DFT results

Crystal  Symmetry  Case  Theory  Remark  Result  experiment
CoPd4Ni2Cu  P4mm  -  PET-OMat-S (machine-learned potential)  -  volume per atom 13.3 Å^3/atom  -
Y₂ScBiS₆  No. 12  -  WC  -  calculated lowest direct band-gap energy E_dir 0.718 eV  -
Ti₃Te₄  No. 12  -  DFT (LDA)  -  D(E) averaged from about 0.2 eV below to about 0.2 eV above E_F 1.010 states/eV per atom  -
CH₇P₇O₄  No. 7  at 3 GPa  rVV10  -  volume per atom 12.7 Å^3/atom  -
USb₂ (uranium diantimonide)  No. 129  -  HSE12  not the ground state  largest on-site spin moment 2.045 μB  ordered moment = 1.9 μB (ZrSiS type, for U)
C₂₂F₁₄ (tetradecafluoropentacene)  No. 14  ε_biax = -3% in the (010) plane, all other strains zero  r2SCAN+D3(BJ)  -  m_h* (harmonic average over directions) 1.702 mₑ  -
Ce₂HfN₂S₂  No. 139  -  MACE-MPA-0 (machine-learned potential)  without LO-TO splitting  ω_max(Γ) 615 1/cm  -
Ga₇N₅P₂  No. 119  +1% [001] uniaxial strain  PET-OMAD-S (machine-learned potential)  -  volume per atom 13.5 Å^3/atom  -